BeAlSiO4F [Cc] by r²SCAN -> volume per atom 9.1 Å^3/atom
Hf2GeO6 [C2/c] by r²SCAN -> volume per atom 10.5 Å^3/atom